Simulation summary

germanium-doped ZrO₂, antipolar orthorhombic phase (Pbca), dopant concentration 6.25% of cation sites, epitaxial constraint: polar phase (111), biaxial strain -2%, orientation of lowest energy for this phase, 1 SQS, Zr₃₀Ge₂O₆₄; r²SCAN+rVV10; mean Bader charge of Ge 2.51 e; mean Bader charge of Zr 2.69 e; mean Bader charge of O -1.34 e
monoclinic (P21/c) Hf0.5Zr0.5O2 with Ge on 6.25% of the cation sites, clamped to the polar phase's (001) plane at +3% biaxial strain, in its own lowest orientation, one quasi-random Hf15Zr15Ge2O64 cell; r²SCAN+rVV10; mean Bader charge of Ge 2.51 e; mean Bader charge of Hf 2.72 e; mean Bader charge of Zr 2.68 e; mean Bader charge of O -1.35 e